Relaxed structures from a DFT study of Fe on Ga's site next to interstitial Be in GaN (P63mc)

They can include metastable forms and reference structures, such as a clean host or a free molecule. Learned potentials proposed many of the starting structures, and made any amorphous part.

A periodic cell (BeFeGa149N150, charge +2, net moment 5 μB), relaxed in DD-r2SCAN (18.4% exact exchange):
301
Lattice="15.8551 0 0 -7.9275 13.7309 0 0 0 15.4707" pbc="T T T"
Ga -0.004 1.833 -0.001
Ga 3.168 1.837 -0.001
Ga 6.343 1.837 0
Ga 9.516 1.833 0
Ga -1.586 4.573 -0.001
Ga 11.097 4.573 -0.001
Ga 0.003 7.318 -0.001
Ga 9.508 7.319 -0.001
Ga -4.762 10.066 0
Ga -1.582 10.067 0
Ga 1.591 10.068 0
Ga 7.921 10.068 -0.001
Ga -3.172 12.821 0
Ga 3.174 12.817 0
Ga 6.337 12.817 -0.001
N -0.003 1.832 1.944
N 3.168 1.834 1.945
N 6.344 1.834 1.945
N 9.514 1.832 1.944
N 12.683 1.831 1.943
N -1.586 4.575 1.944
N 1.585 4.577 1.942
N 4.755 4.577 1.943
N 7.926 4.577 1.942
N 11.098 4.575 1.944
N -3.172 7.316 1.943
N 0.001 7.319 1.945
N 3.17 7.323 1.943
N 6.341 7.323 1.942
N 9.51 7.32 1.947
N 1.589 10.07 1.945
N 4.756 10.069 1.942
N 7.923 10.069 1.947
N -6.349 12.819 1.943
N 0.006 12.819 1.944
N 3.173 12.817 1.944
N 6.34 12.816 1.944
N -4.761 10.067 1.952
N -1.581 10.067 1.95
N -3.171 12.821 1.95
Ga -3.17 9.143 2.545
Ga -4.766 11.907 2.545
Ga -1.576 11.906 2.547
Ga 1.58 0.921 2.57
Ga 4.756 0.931 2.558
Ga 7.932 0.921 2.571
Ga 11.1 0.917 2.573
Ga 14.267 0.917 2.573
Ga 0 3.662 2.573
Ga 3.169 3.667 2.573
Ga 6.342 3.667 2.574
Ga 9.512 3.662 2.573
Ga 12.683 3.659 2.573
Ga -1.584 6.401 2.57
Ga 1.589 6.405 2.573
Ga 4.755 6.407 2.572
Ga 7.922 6.405 2.573
Ga 11.095 6.401 2.57
Ga 0.013 9.146 2.558
Ga 9.5 9.147 2.561
Ga 3.175 9.152 2.574
Ga 6.336 9.151 2.573
Ga 1.592 11.902 2.571
Ga 4.756 11.899 2.573
Ga 7.92 11.901 2.57
N 1.583 0.917 4.52
N 4.757 0.932 4.52
N 7.929 0.917 4.52
N 11.099 0.916 4.52
N 14.268 0.916 4.52
N 0 3.662 4.519
N 3.169 3.662 4.523
N 6.341 3.663 4.522
N 9.511 3.663 4.52
N 12.683 3.661 4.52
N -1.586 6.406 4.52
N 1.585 6.407 4.523
N 4.755 6.407 4.52
N 7.924 6.407 4.522
N 11.098 6.406 4.521
N -3.167 9.147 4.507
N 0.014 9.146 4.52
N 9.502 9.148 4.527
N 3.171 9.153 4.522
N 6.339 9.152 4.522
N -4.761 11.907 4.507
N -1.58 11.904 4.51
N 1.587 11.901 4.52
N 4.756 11.898 4.52
N 7.926 11.901 4.521
Ga -4.775 10.059 5.049
Ga -0.007 1.834 5.149
Ga 3.16 1.839 5.147
Ga 6.353 1.84 5.147
Ga 9.519 1.835 5.149
Ga -1.586 4.57 5.149
Ga 11.098 4.57 5.149
Ga -3.171 7.307 5.139
Ga 0.001 7.31 5.147
Ga 9.509 7.306 5.147
Ga -1.557 10.054 5.053
Ga 1.599 10.075 5.147
Ga 7.91 10.075 5.147
Ga -6.357 12.824 5.139
Ga -3.17 12.849 5.053
Ga 0.015 12.825 5.139
Ga 3.178 12.82 5.149
Ga 6.335 12.819 5.149
Ga 12.684 1.831 5.152
Ga 1.583 4.576 5.152
Ga 4.755 4.579 5.151
Ga 7.927 4.576 5.153
Ga 3.171 7.322 5.151
Ga 6.338 7.321 5.152
Ga 4.755 10.07 5.153
Be -3.15 10.997 6.85
N -0.009 1.837 7.095
N 3.177 1.802 7.097
N 6.337 1.803 7.097
N 9.522 1.839 7.095
N 12.684 1.831 7.097
N -1.585 4.567 7.095
N 1.584 4.577 7.099
N 4.754 4.571 7.097
N 7.923 4.573 7.1
N 11.098 4.564 7.096
N -3.173 7.271 7.093
N -0.023 7.343 7.097
N 3.164 7.325 7.097
N 6.341 7.323 7.097
N 9.526 7.326 7.099
N 1.558 10.079 7.097
N 4.751 10.068 7.1
N 7.936 10.08 7.099
N -4.571 10.177 7.068
N -1.724 10.16 7.083
N -3.162 12.651 7.083
N -6.389 12.841 7.093
N 0.052 12.846 7.093
N 3.182 12.82 7.095
N 6.33 12.822 7.096
Ga 1.56 0.945 7.743
Ga 4.758 0.913 7.732
Ga 7.954 0.948 7.743
Ga 11.105 0.92 7.736
Ga 14.263 0.92 7.736
Ga -0.001 3.662 7.735
Ga 3.172 3.66 7.732
Ga 6.336 3.659 7.733
Ga 9.512 3.663 7.735
Ga 12.684 3.654 7.736
Ga -1.573 6.371 7.742
Ga 1.584 6.411 7.732
Ga 4.753 6.406 7.732
Ga 7.92 6.407 7.735
Ga 11.085 6.368 7.745
Ga 6.337 9.148 7.735
Ga -0.002 9.157 7.732
Ga 3.166 9.151 7.733
Fe 9.55 9.176 7.708
Ga 1.627 11.907 7.743
Ga 4.756 11.899 7.735
Ga 7.886 11.908 7.745
Ga -3.164 8.973 7.857
Ga -4.91 11.998 7.857
Ga -1.415 11.999 7.865
N 1.582 0.914 9.682
N 4.756 0.893 9.662
N 7.93 0.915 9.682
N 11.098 0.915 9.679
N 14.269 0.915 9.679
N -0.001 3.662 9.677
N 3.17 3.655 9.673
N 6.339 3.655 9.674
N 9.511 3.662 9.677
N 12.683 3.662 9.679
N -1.589 6.406 9.682
N 1.579 6.411 9.673
N 4.754 6.407 9.674
N 7.928 6.409 9.675
N 11.099 6.405 9.683
N -3.171 9.137 9.735
N -0.02 9.165 9.662
N 3.163 9.155 9.674
N 6.342 9.154 9.675
N 9.526 9.162 9.661
N -4.772 11.909 9.735
N -1.569 11.91 9.739
N 1.586 11.903 9.682
N 4.756 11.899 9.677
N 7.925 11.903 9.683
Ga -0.008 1.836 10.32
Ga 3.167 1.831 10.315
Ga 6.344 1.831 10.316
Ga 9.519 1.836 10.32
Ga 12.683 1.831 10.317
Ga -1.585 4.569 10.32
Ga 1.584 4.577 10.312
Ga 4.754 4.577 10.312
Ga 7.925 4.575 10.313
Ga 11.096 4.568 10.321
Ga -0.002 7.32 10.315
Ga 3.169 7.322 10.312
Ga 6.338 7.322 10.312
Ga 9.51 7.317 10.314
Ga 1.586 10.072 10.316
Ga 4.753 10.069 10.313
Ga 7.921 10.07 10.314
Ga 3.179 12.819 10.32
Ga 6.332 12.819 10.321
Ga -3.173 7.285 10.361
Ga -4.765 10.065 10.355
Ga -1.578 10.065 10.357
Ga -6.376 12.834 10.361
Ga -3.171 12.825 10.357
Ga 0.034 12.836 10.363
N -0.001 1.831 12.259
N 3.172 1.828 12.254
N 6.339 1.828 12.255
N 9.513 1.831 12.26
N 12.683 1.831 12.258
N -1.586 4.576 12.259
N 1.585 4.577 12.253
N 4.755 4.576 12.253
N 7.926 4.576 12.254
N 11.097 4.576 12.26
N -3.173 7.317 12.283
N -0.002 7.326 12.254
N 3.169 7.323 12.253
N 6.34 7.323 12.253
N 9.512 7.325 12.255
N -4.757 10.069 12.279
N -1.587 10.07 12.28
N 1.581 10.069 12.255
N 4.755 10.069 12.254
N 7.928 10.068 12.255
N -6.348 12.818 12.283
N -3.172 12.815 12.28
N 0.005 12.819 12.285
N 3.171 12.815 12.26
N 6.34 12.815 12.26
Ga 1.582 0.924 12.902
Ga 4.755 0.923 12.904
Ga 7.929 0.925 12.903
Ga 11.099 0.916 12.895
Ga 14.267 0.916 12.895
Ga 0 3.662 12.894
Ga 3.17 3.664 12.889
Ga 6.34 3.664 12.89
Ga 9.511 3.662 12.894
Ga 12.683 3.66 12.895
Ga -1.58 6.401 12.902
Ga 1.587 6.407 12.889
Ga 4.755 6.407 12.889
Ga 7.923 6.406 12.89
Ga 11.09 6.401 12.903
Ga -3.172 9.148 12.913
Ga 0.005 9.15 12.904
Ga 9.504 9.149 12.902
Ga 3.171 9.151 12.89
Ga 6.338 9.151 12.89
Ga -4.762 11.903 12.913
Ga -1.582 11.903 12.913
Ga 1.594 11.897 12.903
Ga 4.755 11.898 12.894
Ga 7.917 11.897 12.903
N 1.584 0.919 14.841
N 4.756 0.919 14.844
N 7.927 0.919 14.842
N 11.098 0.915 14.837
N 14.269 0.915 14.837
N 0 3.662 14.836
N 3.17 3.662 14.833
N 6.34 3.662 14.833
N 9.511 3.662 14.836
N 12.683 3.662 14.837
N -1.583 6.406 14.841
N 1.585 6.407 14.833
N 4.755 6.407 14.833
N 7.925 6.408 14.834
N 11.094 6.406 14.842
N 0.002 9.152 14.844
N 3.171 9.153 14.833
N 6.34 9.153 14.834
N 9.509 9.152 14.843
N 1.588 11.898 14.842
N 4.756 11.899 14.836
N 7.923 11.898 14.842
N -3.172 9.153 14.851
N -4.759 11.901 14.851
N -1.585 11.901 14.851
Ga 12.683 1.831 15.469
Ga 1.585 4.577 15.467
Ga 4.755 4.578 15.467
Ga 7.926 4.577 15.467
Ga -3.172 7.314 15.468
Ga 3.171 7.322 15.467
Ga 6.339 7.322 15.466
Ga 4.755 10.068 15.467
Ga -6.351 12.82 15.468
Ga 0.007 12.82 15.468

A periodic cell (BeFeGa149N150, charge +1, net moment 4 μB), relaxed in DD-r2SCAN (18.4% exact exchange):
301
Lattice="15.8551 0 0 -7.9275 13.7309 0 0 0 15.4707" pbc="T T T"
Ga -0.004 1.833 -0.002
Ga 3.17 1.837 0
Ga 6.344 1.837 0.001
Ga 9.515 1.833 0
Ga 12.684 1.831 -0.002
Ga -1.585 4.573 -0.001
Ga 11.097 4.574 0
Ga 0.003 7.32 0.001
Ga 9.509 7.318 0.001
Ga -1.581 10.066 0.001
Ga 1.589 10.068 0.001
Ga 7.921 10.067 0
Ga 3.174 12.817 -0.001
Ga 6.338 12.817 -0.002
N -0.005 1.833 1.941
N 3.17 1.836 1.943
N 6.344 1.835 1.945
N 9.514 1.833 1.944
N 12.683 1.831 1.943
N -1.586 4.575 1.943
N 1.585 4.578 1.942
N 4.756 4.578 1.943
N 7.926 4.578 1.943
N 11.097 4.575 1.944
N -3.172 7.313 1.942
N 0.001 7.322 1.947
N 3.17 7.323 1.944
N 6.341 7.323 1.943
N 9.511 7.319 1.945
N -4.76 10.067 1.946
N -1.581 10.067 1.946
N 1.586 10.069 1.947
N 4.755 10.069 1.942
N 7.922 10.067 1.943
N -6.347 12.818 1.939
N -3.171 12.819 1.946
N 0.008 12.821 1.942
N 3.172 12.817 1.943
N 6.337 12.818 1.941
Ga -3.17 9.144 2.549
Ga -1.577 11.904 2.549
Ga 1.581 0.921 2.566
Ga 4.756 0.926 2.562
Ga 7.93 0.921 2.573
Ga 11.1 0.917 2.575
Ga 14.268 0.916 2.575
Ga 0 3.661 2.574
Ga 3.17 3.666 2.576
Ga 6.341 3.665 2.577
Ga 9.511 3.662 2.575
Ga 12.683 3.66 2.575
Ga -1.584 6.402 2.572
Ga 1.587 6.406 2.576
Ga 4.756 6.408 2.575
Ga 7.924 6.406 2.577
Ga 11.095 6.402 2.573
Ga 9.503 9.149 2.562
Ga 0.005 9.151 2.57
Ga 3.173 9.153 2.576
Ga 6.338 9.153 2.576
Ga -4.764 11.904 2.557
Ga 1.591 11.902 2.572
Ga 4.757 11.9 2.574
Ga 7.92 11.9 2.566
N 1.583 0.925 4.505
N 4.756 0.928 4.517
N 7.928 0.919 4.521
N 11.098 0.916 4.52
N 14.268 0.916 4.52
N 0 3.664 4.518
N 3.17 3.664 4.523
N 6.341 3.662 4.524
N 9.51 3.663 4.52
N 12.683 3.661 4.52
N -1.584 6.404 4.519
N 1.583 6.41 4.524
N 4.755 6.409 4.521
N 7.926 6.408 4.524
N 11.095 6.406 4.521
N -3.167 9.141 4.499
N 9.502 9.148 4.517
N 0 9.153 4.53
N 3.168 9.155 4.524
N 6.339 9.154 4.523
N -4.759 11.901 4.512
N -1.572 11.903 4.499
N 1.589 11.901 4.519
N 4.754 11.898 4.518
N 7.918 11.897 4.505
Ga 3.16 1.835 5.148
Ga -3.171 7.308 5.138
Ga -4.772 10.049 5.076
Ga -1.581 10.067 5.086
Ga 7.918 10.077 5.148
Ga -6.363 12.827 5.137
Ga -3.161 12.839 5.076
Ga 0.013 12.823 5.138
Ga -0.003 1.833 5.151
Ga 6.346 1.835 5.155
Ga 9.517 1.835 5.151
Ga 12.684 1.83 5.154
Ga -1.586 4.57 5.15
Ga 1.583 4.577 5.154
Ga 4.755 4.579 5.154
Ga 7.926 4.577 5.156
Ga 11.097 4.572 5.151
Ga -0.003 7.316 5.151
Ga 3.171 7.323 5.153
Ga 6.339 7.324 5.154
Ga 9.511 7.317 5.155
Ga 1.59 10.075 5.151
Ga 4.755 10.071 5.154
Ga 3.177 12.819 5.15
Ga 6.338 12.817 5.151
Be -3.283 11.049 6.958
N -6.475 12.892 7.042
N 3.174 1.808 7.095
N 6.327 1.803 7.102
N 9.519 1.84 7.096
N 12.68 1.833 7.098
N -0.019 1.855 7.095
N -1.586 4.568 7.096
N 1.585 4.582 7.101
N 4.754 4.575 7.098
N 7.924 4.579 7.102
N 11.093 4.567 7.096
N -3.166 7.252 7.09
N -0.024 7.347 7.1
N 3.166 7.326 7.098
N 6.343 7.326 7.098
N 9.53 7.349 7.102
N -4.611 10.087 7.063
N 1.553 10.078 7.1
N 4.752 10.067 7.101
N 7.948 10.078 7.095
N -1.754 10.166 7.093
N -3.114 12.681 7.063
N 0.064 12.846 7.09
N 3.179 12.82 7.096
N 6.311 12.82 7.095
Ga 1.553 0.94 7.73
Ga 4.74 0.864 7.723
Ga 7.945 0.946 7.739
Ga 11.102 0.919 7.735
Ga 14.264 0.918 7.731
Ga -0.002 3.666 7.736
Ga 3.174 3.654 7.731
Ga 6.334 3.654 7.732
Ga 9.509 3.663 7.735
Ga 12.682 3.656 7.735
Ga -1.573 6.371 7.743
Ga 1.583 6.415 7.733
Ga 4.756 6.408 7.732
Ga 7.93 6.418 7.732
Ga 11.081 6.376 7.739
Ga -0.024 9.168 7.732
Ga 3.164 9.152 7.733
Ga 6.349 9.155 7.731
Ga 9.549 9.194 7.723
Ga 1.624 11.907 7.743
Ga 4.751 11.899 7.736
Ga 7.89 11.916 7.73
Ga -3.183 8.965 7.837
Ga -1.428 12.004 7.837
Fe -5.011 12.047 7.948
N 1.581 0.913 9.681
N 4.758 0.893 9.664
N 7.931 0.916 9.682
N 11.098 0.916 9.679
N 14.269 0.916 9.677
N 0 3.663 9.679
N 3.171 3.656 9.674
N 6.34 3.658 9.675
N 9.511 3.662 9.678
N 12.683 3.662 9.679
N -1.586 6.403 9.684
N 1.581 6.412 9.675
N 4.755 6.408 9.675
N 7.93 6.411 9.675
N 11.1 6.404 9.682
N -3.171 9.128 9.728
N -0.02 9.165 9.664
N 3.165 9.156 9.675
N 6.347 9.156 9.674
N 9.533 9.163 9.664
N -1.563 11.912 9.728
N 1.589 11.903 9.684
N 4.755 11.899 9.679
N 7.927 11.905 9.681
N -4.756 11.9 9.85
Ga -0.003 1.833 10.316
Ga 3.17 1.824 10.308
Ga 6.339 1.829 10.309
Ga 9.517 1.836 10.318
Ga 12.685 1.83 10.314
Ga -1.584 4.568 10.32
Ga 1.586 4.576 10.31
Ga 4.755 4.576 10.31
Ga 7.925 4.578 10.31
Ga 11.096 4.57 10.318
Ga -0.003 7.322 10.313
Ga 3.171 7.323 10.311
Ga 6.342 7.324 10.31
Ga 9.513 7.326 10.309
Ga -1.586 10.069 10.345
Ga 1.585 10.072 10.313
Ga 4.757 10.069 10.31
Ga 7.933 10.074 10.309
Ga 3.179 12.819 10.32
Ga 6.338 12.817 10.316
Ga -3.171 7.288 10.356
Ga -4.76 10.063 10.365
Ga -6.365 12.829 10.371
Ga -3.167 12.821 10.365
Ga 0.03 12.833 10.356
N -0.001 1.833 12.259
N 3.173 1.828 12.254
N 6.341 1.831 12.254
N 9.514 1.832 12.259
N 12.683 1.831 12.257
N -1.586 4.576 12.26
N 1.586 4.578 12.254
N 4.756 4.578 12.253
N 7.927 4.577 12.254
N 11.098 4.576 12.259
N -3.17 7.314 12.282
N -0.001 7.326 12.255
N 3.17 7.323 12.254
N 6.341 7.323 12.253
N 9.512 7.324 12.254
N -4.755 10.055 12.298
N -1.587 10.07 12.275
N 1.582 10.068 12.255
N 4.755 10.068 12.254
N 7.931 10.068 12.254
N -6.355 12.823 12.301
N -3.158 12.821 12.298
N 0.009 12.819 12.282
N 3.172 12.816 12.26
N 6.339 12.815 12.259
Ga 1.583 0.926 12.905
Ga 4.758 0.924 12.906
Ga 7.928 0.924 12.9
Ga 11.099 0.917 12.894
Ga 14.269 0.916 12.892
Ga 0.001 3.662 12.892
Ga 3.172 3.662 12.887
Ga 6.341 3.664 12.888
Ga 9.511 3.663 12.893
Ga 12.683 3.66 12.894
Ga -1.579 6.401 12.901
Ga 1.587 6.407 12.889
Ga 4.756 6.408 12.889
Ga 7.925 6.407 12.888
Ga 11.091 6.402 12.9
Ga -3.169 9.146 12.915
Ga 9.506 9.148 12.906
Ga 0.004 9.151 12.9
Ga 3.172 9.152 12.889
Ga 6.341 9.153 12.887
Ga -4.758 11.901 12.899
Ga -1.578 11.902 12.915
Ga 1.594 11.897 12.901
Ga 4.757 11.899 12.892
Ga 7.917 11.897 12.905
N 1.585 0.921 14.844
N 4.757 0.921 14.846
N 7.927 0.92 14.84
N 11.098 0.916 14.837
N 14.268 0.916 14.835
N 0.001 3.663 14.835
N 3.171 3.664 14.832
N 6.341 3.663 14.833
N 9.511 3.662 14.836
N 12.683 3.662 14.837
N -1.582 6.405 14.841
N 1.586 6.408 14.834
N 4.756 6.408 14.833
N 7.926 6.407 14.833
N 11.095 6.405 14.84
N 0.003 9.152 14.841
N 3.17 9.153 14.834
N 6.34 9.152 14.832
N 9.508 9.15 14.846
N -4.757 11.9 14.846
N 1.589 11.898 14.841
N 4.755 11.899 14.835
N 7.922 11.897 14.844
N -3.168 9.15 14.853
N -1.581 11.899 14.853
Ga 1.586 4.577 15.467
Ga 4.756 4.578 15.467
Ga 7.926 4.578 15.468
Ga -3.171 7.314 15.469
Ga 3.171 7.323 15.468
Ga 6.34 7.323 15.467
Ga -4.76 10.068 15.468
Ga 4.756 10.068 15.467
Ga -6.346 12.818 15.465
Ga -3.172 12.819 15.468
Ga 0.007 12.82 15.469

A periodic cell (BeFeGa149N150, net moment 3 μB), relaxed in DD-r2SCAN (18.4% exact exchange):
301
Lattice="15.8551 0 0 -7.9275 13.7309 0 0 0 15.4707" pbc="T T T"
Ga -0.004 1.829 0.001
Ga 3.163 1.822 -0.002
Ga -3.175 7.321 0.001
Ga 9.512 7.32 0.002
Ga -4.77 10.066 0.007
Ga -1.598 10.068 -0.002
Ga -6.352 12.806 0.007
Ga -3.177 12.813 0.003
Ga 6.338 12.817 0.002
Ga 7.883 10.044 0.068
N 6.354 7.056 1.845
N 4.53 10.214 1.845
N -0.004 1.828 1.946
N 3.162 1.813 1.943
N 6.338 1.821 1.941
N 9.508 1.828 1.94
N 12.681 1.834 1.943
N 4.728 4.517 1.938
N 7.946 4.537 1.939
N -1.59 4.575 1.943
N 1.574 4.564 1.941
N 11.099 4.574 1.943
N -3.176 7.322 1.946
N -0.017 7.32 1.941
N 3.14 7.306 1.931
N 9.517 7.322 1.949
Fe 5.44 8.634 1.859
N -1.606 10.071 1.943
N 1.519 10.075 1.938
N -3.175 12.814 1.948
N -0.011 12.818 1.941
N 6.342 12.82 1.949
N 3.145 12.852 1.939
N -4.751 10.071 1.952
N 7.939 10.076 2.046
N -6.339 12.82 1.952
Ga 1.581 0.915 2.582
Ga 4.754 0.912 2.578
Ga 7.925 0.914 2.574
Ga 11.09 0.93 2.579
Ga 14.265 0.921 2.58
Ga 3.149 3.632 2.58
Ga 9.521 3.647 2.579
Ga -0.009 3.657 2.578
Ga 6.343 3.65 2.57
Ga 12.683 3.662 2.578
Ga 4.715 6.315 2.605
Ga -1.595 6.403 2.578
Ga 1.559 6.393 2.572
Ga 7.953 6.366 2.571
Ga 11.1 6.402 2.58
Ga 9.544 9.15 2.604
Ga -3.174 9.151 2.582
Ga -0.037 9.15 2.58
Ga 3.069 9.165 2.605
Ga -4.756 11.901 2.587
Ga -1.591 11.9 2.578
Ga 1.576 11.908 2.57
Ga 4.732 11.944 2.571
Ga 7.939 11.929 2.604
Be 6.854 9.45 3.062
N 1.591 0.928 4.527
N 4.759 0.919 4.524
N 7.93 0.917 4.52
N 11.1 0.92 4.525
N 14.272 0.921 4.525
N 0 3.664 4.523
N 3.172 3.665 4.525
N 6.345 3.664 4.518
N 9.517 3.662 4.525
N 12.686 3.663 4.523
N -1.584 6.407 4.523
N 1.586 6.409 4.518
N 4.765 6.407 4.536
N 7.94 6.411 4.515
N 11.104 6.408 4.525
N -3.158 9.153 4.527
N 0.003 9.154 4.525
N 3.174 9.162 4.536
N -4.748 11.905 4.532
N -1.582 11.901 4.524
N 1.589 11.902 4.518
N 4.765 11.91 4.515
N 6.453 9.219 4.591
N 9.545 9.161 4.553
N 7.949 11.925 4.553
Ga 6.362 7.35 5.129
Ga 4.79 10.074 5.129
Ga 0.002 1.835 5.16
Ga 3.177 1.837 5.161
Ga 6.346 1.833 5.154
Ga 9.514 1.832 5.158
Ga 12.685 1.834 5.157
Ga -1.585 4.578 5.158
Ga 1.586 4.578 5.156
Ga 4.762 4.573 5.165
Ga 7.93 4.579 5.153
Ga 11.101 4.577 5.157
Ga -3.167 7.323 5.16
Ga 0.001 7.323 5.156
Ga 3.173 7.325 5.153
Ga 9.523 7.325 5.165
Ga -4.728 10.076 5.172
Ga -1.578 10.072 5.161
Ga 1.585 10.077 5.165
Ga -6.322 12.837 5.172
Ga -3.163 12.821 5.161
Ga 0.003 12.818 5.154
Ga 3.174 12.817 5.153
Ga 6.348 12.824 5.165
Ga 8.013 10.119 5.258
N 0.003 1.833 7.105
N 3.176 1.835 7.105
N 6.345 1.832 7.098
N 9.514 1.832 7.101
N 12.687 1.833 7.101
N -1.584 4.578 7.102
N 1.587 4.578 7.099
N 4.76 4.577 7.104
N 7.93 4.58 7.098
N 11.102 4.578 7.101
N -3.168 7.326 7.105
N 0.001 7.324 7.099
N 3.173 7.325 7.096
N 6.35 7.332 7.085
N 9.52 7.327 7.108
N -4.742 10.076 7.115
N -1.58 10.072 7.105
N 1.587 10.073 7.104
N 4.768 10.072 7.085
N -6.33 12.826 7.115
N -3.166 12.819 7.106
N 0.002 12.818 7.098
N 3.175 12.817 7.098
N 6.348 12.82 7.108
N 7.96 10.089 7.169
Ga 1.591 0.924 7.744
Ga 4.761 0.919 7.737
Ga 7.929 0.917 7.733
Ga 11.101 0.917 7.731
Ga 14.271 0.921 7.738
Ga 0.001 3.664 7.736
Ga 3.172 3.665 7.735
Ga 6.347 3.662 7.731
Ga 9.516 3.663 7.731
Ga 12.686 3.663 7.736
Ga -1.583 6.408 7.736
Ga 1.587 6.409 7.729
Ga 4.765 6.413 7.721
Ga 7.93 6.413 7.73
Ga 11.103 6.407 7.738
Ga -3.161 9.155 7.744
Ga 0.003 9.154 7.735
Ga 3.18 9.159 7.721
Ga 6.351 9.16 7.73
Ga -4.748 11.905 7.749
Ga -1.581 11.903 7.737
Ga 1.588 11.905 7.731
Ga 4.761 11.9 7.73
Ga 9.539 9.152 7.761
Ga 7.939 11.925 7.761
N 1.586 0.917 9.688
N 4.757 0.916 9.682
N 7.927 0.916 9.677
N 11.099 0.918 9.675
N 14.27 0.919 9.681
N -0.001 3.662 9.679
N 3.169 3.66 9.677
N 6.344 3.659 9.673
N 9.515 3.661 9.675
N 12.685 3.662 9.68
N -1.586 6.408 9.679
N 1.582 6.406 9.671
N 4.759 6.407 9.666
N 7.932 6.408 9.675
N 11.101 6.407 9.681
N -3.17 9.155 9.688
N -0.002 9.153 9.677
N 3.171 9.157 9.666
N 6.345 9.156 9.676
N 9.523 9.153 9.696
N -4.756 11.901 9.693
N -1.586 11.901 9.682
N 1.584 11.904 9.673
N 4.759 11.904 9.675
N 7.932 11.91 9.696
Ga 0 1.833 10.317
Ga 3.172 1.831 10.316
Ga 6.342 1.831 10.313
Ga 9.513 1.831 10.309
Ga 12.684 1.832 10.312
Ga -1.586 4.577 10.313
Ga 1.585 4.577 10.31
Ga 4.757 4.574 10.3
Ga 7.928 4.574 10.303
Ga 11.099 4.577 10.312
Ga -3.17 7.323 10.317
Ga -0.001 7.323 10.31
Ga 3.169 7.323 10.291
Ga 6.343 7.322 10.302
Ga 9.518 7.323 10.316
Ga -4.753 10.07 10.331
Ga -1.585 10.07 10.316
Ga 1.583 10.072 10.3
Ga 4.756 10.071 10.302
Ga 7.933 10.073 10.309
Ga -6.34 12.819 10.331
Ga -3.17 12.817 10.319
Ga 0 12.817 10.313
Ga 3.168 12.818 10.303
Ga 6.344 12.82 10.316
N 4.752 4.565 12.241
N 7.927 4.567 12.244
N 3.16 7.318 12.231
N 6.34 7.314 12.246
N 1.572 10.073 12.241
N 4.748 10.073 12.246
N 7.93 10.071 12.249
N 3.161 12.82 12.244
N -0.002 1.83 12.26
N 3.167 1.825 12.259
N 6.339 1.828 12.257
N 9.51 1.829 12.252
N 12.683 1.83 12.257
N -1.588 4.576 12.257
N 1.582 4.574 12.253
N 11.097 4.577 12.257
N -3.173 7.322 12.26
N -0.005 7.322 12.253
N 9.517 7.328 12.258
N -4.764 10.067 12.275
N -1.593 10.069 12.259
N -6.348 12.811 12.275
N -3.175 12.814 12.263
N -0.005 12.815 12.257
N 6.348 12.817 12.258
Ga 1.581 0.913 12.897
Ga 4.754 0.914 12.893
Ga 7.925 0.915 12.889
Ga 11.095 0.917 12.887
Ga 14.268 0.916 12.894
Ga -0.003 3.66 12.891
Ga 3.166 3.657 12.887
Ga 6.339 3.659 12.886
Ga 9.512 3.658 12.887
Ga 12.682 3.661 12.891
Ga -1.589 6.406 12.891
Ga 1.579 6.405 12.882
Ga 4.741 6.397 12.857
Ga 7.937 6.397 12.863
Ga 11.098 6.407 12.894
Ga 3.154 9.147 12.857
Ga -3.176 9.152 12.897
Ga -0.007 9.153 12.887
Ga 6.343 9.155 12.86
Ga 9.5 9.156 12.91
Ga -4.76 11.899 12.902
Ga -1.589 11.899 12.893
Ga 1.582 11.899 12.886
Ga 4.751 11.914 12.863
Ga 7.922 11.889 12.91
N 1.576 0.906 14.841
N 4.751 0.911 14.837
N 7.924 0.914 14.834
N 11.094 0.921 14.829
N 14.267 0.915 14.838
N 3.16 3.65 14.83
N -0.006 3.658 14.835
N 6.338 3.658 14.832
N 9.515 3.655 14.829
N 12.681 3.66 14.835
N -1.592 6.405 14.835
N 1.573 6.401 14.827
N 4.728 6.381 14.791
N 7.955 6.382 14.799
N 11.097 6.406 14.838
N 3.134 9.144 14.791
N 6.328 9.146 14.796
N -3.185 9.151 14.841
N -0.017 9.151 14.83
N -4.763 11.897 14.846
N -1.592 11.898 14.837
N 1.58 11.899 14.832
N 4.747 11.938 14.799
N 9.485 9.157 14.865
N 7.916 11.875 14.865
Ga 3.161 7.318 15.449
Ga 6.352 7.254 15.365
Ga 4.701 10.114 15.365
Ga 6.337 1.827 15.468
Ga 9.51 1.829 15.467
Ga 12.68 1.831 15.468
Ga -1.59 4.575 15.468
Ga 1.579 4.572 15.466
Ga 4.744 4.564 15.463
Ga 7.931 4.562 15.468
Ga 11.096 4.574 15.468
Ga -0.008 7.321 15.466
Ga 1.567 10.066 15.463
Ga -0.006 12.814 15.468
Ga 3.159 12.827 15.468
